Computed values

Task: estimate the HSE06 result for Mo_Ti substitutional defect at the Si0.5Ge0.5(001)/C49-TiSi2(010) interface (1.62 × 10¹⁴ atoms per square centimeter) (remark: an idealized interface; the same calculation in r2SCAN failed its lab check).
Answer: E_seg (bulk C49-TiSi2 → interface) -0.83 eV and electron Schottky barrier height shift, doped minus undoped -0.05 eV

Q: What does HSE06 give for K as an interstitial at the interface of SiO2 on Si(001), abrupt model (1.69×10¹⁴ per cm²) (remark: a lone dopant may differ; an idealized interface; this method failed its lab check)?
A: The ΔE_seg (bulk Si → interface) is -4.31 eV.

Q: What does r2SCAN give for Pt in place of Ni at the interface of NiSi(001) on Si(001) (0.56×10¹⁴ per cm²) (remark: the contact is strongly strained; an idealized interface; this method failed its lab check)?
A: The interfacial segregation energy relative to bulk NiSi is -0.27 eV.

Q: What does HSE06 give for C49-TiSi2(021)/Si(110) interface with interstitial F (1.19 × 10¹⁴ atoms per square centimeter) (remark: another sort of site lies lower; the contact is strongly strained; an idealized interface; the same calculation in r2SCAN failed its lab check)?
A: The ΔE_seg (bulk Si → interface) is -2.36 eV, the E_seg (bulk C49-TiSi2 → interface) is -3.72 eV and the partition energy, bulk C49-TiSi2 minus bulk Si is 1.36 eV.

Q: What does r2SCAN give for TiSi(101)/Si(001) contact with S dopant atoms on interfacial Si sites (0.84 × 10¹⁴ atoms per square centimeter) (remark: a nearly equal site gives another shift; an idealized interface; this method failed its lab check)?
A: The ΔE_seg (bulk Si → interface) is -2.13 eV, the interfacial segregation energy relative to bulk TiSi is -0.45 eV and the electron Schottky barrier height shift, doped minus undoped is -0.01 eV.

Q: What does r2SCAN give for cadmium sitting on aluminum or gallium sites where the AlAs layer meets the underlying GaAs(001) (0.78 × 10¹⁴ atoms per square centimeter)?
A: The interfacial segregation energy relative to bulk GaAs is 0.04 eV and the interfacial segregation energy relative to bulk AlAs is -0.12 eV.

Q: What does r2SCAN give for Pt_Sc substitutional defect at the interface between ScSi(010) and Si(001) (1.69 × 10¹⁴ atoms per square centimeter) (remark: another sort of site lies lower; an idealized interface; this method failed its lab check)?
A: The interfacial segregation energy relative to bulk ScSi is -0.81 eV.

Q: What does r2SCAN give for Sc_Ni substitutional defect at the interface between NiGe(101) and Ge(111) (1.79 × 10¹⁴ atoms per square centimeter) (remark: another sort of site lies lower; a nearly equal site gives another shift; a lone dopant may differ; an idealized interface; this method failed its lab check)?
A: The interfacial segregation energy relative to bulk NiGe is -1.11 eV.

Task: estimate the r2SCAN result for Te in place of Si at the interface of C54-TiSi2(111) on Si(001) (1.12×10¹⁴ per cm²) (remark: an idealized interface; this method failed its lab check).
Answer: ΔE_seg (bulk Si → interface) -1.95 eV, ΔE_seg from C54-TiSi2 -1.27 eV, dopant partitioning energy, C54-TiSi2 relative to Si -0.68 eV and electron Schottky barrier height shift, doped minus undoped -0.09 eV

Task: estimate the r2SCAN result for Ti5Si3(10-11)/Si(001) contact with S dopant atoms on interfacial Si sites (1.69 × 10¹⁴ atoms per square centimeter) (remark: another sort of site lies lower; the contact is strongly strained; a lone dopant may differ; an idealized interface; this method failed its lab check).
Answer: interfacial segregation energy relative to bulk Ti5Si3 -0.22 eV

Q: What does r2SCAN give for H as an interstitial at the interface of Si0.75Ge0.25 on Si(001) (0.84×10¹⁴ per cm²) (remark: the alloy is an ordered stand-in)?
A: The ΔE_seg (bulk Si → interface) is -0.02 eV and the interfacial segregation energy relative to bulk Si0.75Ge0.25 is -0.02 eV.

Q: What does HSE06 give for Cl as an interstitial at the interface of MoSi2(110) on Si(111) (1.95×10¹⁴ per cm²) (remark: another sort of site lies lower; a nearly equal site gives another shift; the contact is strongly strained; a lone dopant may differ; an idealized interface; the same calculation in r2SCAN failed its lab check)?
A: The ΔE_seg (bulk Si → interface) is -2.50 eV, the interfacial segregation energy relative to bulk MoSi2 is -9.37 eV and the solute partitioning energy from silicon into MoSi2 is 6.88 eV.

Q: What does HSE06 give for H as an interstitial at the interface of NiGe(001) on Ge(001) (1.03×10¹⁴ per cm²) (remark: the contact is strongly strained; an idealized interface; the same calculation in r2SCAN failed its lab check)?
A: The ΔE_seg (bulk Ge → interface) is -1.71 eV, the interfacial segregation energy relative to bulk NiGe is -0.83 eV and the solute partitioning energy from germanium into NiGe is -0.88 eV.

Task: estimate the r2SCAN result for Ge substituting for Si at the C49-TiSi2(131)/Si(111) interface (0.65 × 10¹⁴ atoms per square centimeter) (remark: an idealized interface; this method failed its lab check).
Answer: ΔE_seg (bulk Si → interface) -0.07 eV, E_seg (bulk C49-TiSi2 → interface) -0.37 eV and electron Schottky barrier height shift, doped minus undoped 0.00 eV

Task: estimate the HSE06 result for C_Si at the CoSi2/Si(001) interface with 0.5 ML Co (1.69 × 10¹⁴ atoms per square centimeter) (remark: another sort of site lies lower; the contact is strongly strained; a lone dopant may differ; an idealized interface; the same calculation in r2SCAN failed its lab check).
Answer: ΔE_seg (bulk Si → interface) -0.16 eV, interfacial segregation energy relative to bulk CoSi2 -2.46 eV and solute partitioning energy from silicon into CoSi2 2.30 eV

Task: estimate the HSE06 result for Sn on the shared Ge/Si sublattice at the interface of C49-TiSi2(010) with Si0.5Ge0.5(001) (1.62 × 10¹⁴ atoms per square centimeter) (remark: an idealized interface; the same calculation in r2SCAN failed its lab check).
Answer: interfacial segregation energy relative to bulk Si0.5Ge0.5 -0.29 eV, E_seg (bulk C49-TiSi2 → interface) -1.40 eV, partition energy between C49-TiSi2 and Si0.5Ge0.5 (E in C49-TiSi2 minus E in Si0.5Ge0.5) 1.11 eV and electron Schottky barrier height shift, doped minus undoped 0.08 eV

Task: estimate the HSE06 result for Cl_i at the In0.5Ga0.5As/InP(001) heterointerface (1.43 × 10¹⁴ atoms per square centimeter) (remark: a nearly equal site gives another shift).
Answer: interfacial segregation energy relative to bulk In0.5Ga0.5As 0.16 eV and change in band lineup (In0.5Ga0.5As minus InP) -0.10 eV

Task: estimate the HSE06 result for Sn substituting for Ge or Si at the Si0.75Ge0.25/Si(001) heterointerface (1.69 × 10¹⁴ atoms per square centimeter) (remark: the alloy is an ordered stand-in).
Answer: ΔE_seg (bulk Si → interface) -0.02 eV, interfacial segregation energy relative to bulk Si0.75Ge0.25 0.00 eV, solute partitioning energy from silicon into Si0.75Ge0.25 -0.02 eV and band offset shift (Si0.75Ge0.25 − Si) 0.00 eV

Task: estimate the r2SCAN result for N-doped type-A CoSi2/Si(111) interface (N on Si site) (1.95 × 10¹⁴ atoms per square centimeter) (remark: another sort of site lies lower; the contact is strongly strained; an idealized interface; this method failed its lab check).
Answer: ΔE_seg (bulk Si → interface) -1.03 eV, interfacial segregation energy relative to bulk CoSi2 -2.15 eV and solute partitioning energy from silicon into CoSi2 1.12 eV

Q: What does r2SCAN give for O impurity at the As site of the NiAl(001)/GaAs(001) heterointerface (1.56 × 10¹⁴ atoms per square centimeter) (remark: an idealized interface; this method failed its lab check on Si and Ge)?
A: The interfacial segregation energy relative to bulk GaAs is -2.03 eV and the electron Schottky barrier height shift, doped minus undoped is 0.08 eV.

Q: What does r2SCAN give for Sb in place of Ge or Si at the interface of SiO2 on Si0.5Ge0.5(001) (1.62×10¹⁴ per cm²) (remark: a nearly equal site gives another shift; an idealized interface; this method failed its lab check)?
A: The interfacial segregation energy relative to bulk Si0.5Ge0.5 is 0.12 eV.

Task: estimate the r2SCAN result for SiO2/Si(001) interface with In substituted for Si, modeled with a dimer (0.42 × 10¹⁴ atoms per square centimeter) (remark: a nearly equal site gives another shift; an idealized interface; this method failed its lab check).
Answer: ΔE_seg (bulk Si → interface) -0.21 eV

Q: What does r2SCAN give for an aluminum atom replacing silicon at the interface between Ti(0001) and the 4H-SiC(0001) substrate (3.05 × 10¹⁴ atoms per square centimeter) (remark: the reference site may not be converged; a lone dopant may differ; an idealized interface; this method failed its lab check on Si and Ge)?
A: The impurity segregation energy at the interface with respect to the 4H-SiC bulk is -0.96 eV.

Q: What does r2SCAN give for interstitially incorporated H at the SiO2/Si(110) boundary, graded interface structure (0.8 × 10¹⁴ atoms per square centimeter) (remark: another sort of site lies lower; an idealized interface; this method failed its lab check)?
A: The ΔE_seg (bulk Si → interface) is -0.70 eV and the upward shift of the SiO2 band edges relative to silicon caused by the dopant is -0.08 eV.

Q: What does r2SCAN give for germanium sitting on aluminum or gallium sites where the AlAs layer meets the underlying GaAs(001) (1.56 × 10¹⁴ atoms per square centimeter)?
A: The interfacial segregation energy relative to bulk GaAs is -0.03 eV, the interfacial segregation energy relative to bulk AlAs is -0.01 eV and the partitioning energy (bulk AlAs minus bulk GaAs) is -0.02 eV.

Q: What does r2SCAN give for N substituting for Si at the C49-TiSi2(010)/Si(001) interface (0.84 × 10¹⁴ atoms per square centimeter) (remark: another sort of site lies lower; the contact is strongly strained; an idealized interface; this method failed its lab check)?
A: The ΔE_seg (bulk Si → interface) is -2.63 eV and the E_seg (bulk C49-TiSi2 → interface) is -2.41 eV.

Q: What does r2SCAN give for In0.5Al0.5P on (001) In0.5Ga0.5P with Te substitution for P at the interface (0.78 × 10¹⁴ atoms per square centimeter)?
A: The interfacial segregation energy relative to bulk In0.5Ga0.5P is 0.07 eV and the interfacial segregation energy relative to bulk In0.5Al0.5P is -0.12 eV.

Task: estimate the r2SCAN result for Pb in place of Ge at the interface of GaAs on Ge(110) (1.46×10¹⁴ per cm²).
Answer: ΔE_seg (bulk Ge → interface) -0.11 eV and band offset shift (GaAs − Ge) 0.04 eV

Task: estimate the r2SCAN result for Pt in place of Ni at the interface of NiSi0.5Ge0.5(010) on Si0.5Ge0.5(001) (0.81×10¹⁴ per cm²) (remark: an idealized interface; this method failed its lab check).
Answer: interfacial segregation energy relative to bulk NiSi0.5Ge0.5 -0.37 eV and electron Schottky barrier height shift, doped minus undoped -0.01 eV

Q: What does r2SCAN give for aluminum sitting on germanium or silicon sites where the SiO2 layer meets the underlying Si0.75Ge0.25(001) (0.83 × 10¹⁴ atoms per square centimeter) (remark: an idealized interface; this method failed its lab check)?
A: The interfacial segregation energy relative to bulk Si0.75Ge0.25 is -0.81 eV.

Q: What does r2SCAN give for As substituting for Si at the Al(001)/Si(001) interface (1.69 × 10¹⁴ atoms per square centimeter) (remark: the contact is strongly strained; the reference site may not be converged; a lone dopant may differ; an idealized interface; this method failed its lab check)?
A: The ΔE_seg (bulk Si → interface) is -1.39 eV.

Q: What does r2SCAN give for As_Si at the TiN(111)/Si(111) interface (1.95 × 10¹⁴ atoms per square centimeter) (remark: the reference site may not be converged; a lone dopant may differ; an idealized interface; this method failed its lab check)?
A: The ΔE_seg (bulk Si → interface) is -0.98 eV.